TaTi₂C₂Si [P-3m1], neutral Si on the C site (next to 3 Ta and 3 Ti), 48 atoms/cell / r²SCAN+SOC / DOS within ~0.4 eV of E_F 0.266 states/eV per atom
Mg₅CuO₆ [C2/m] / MVS / highest spin moment of any atom 0.669 μB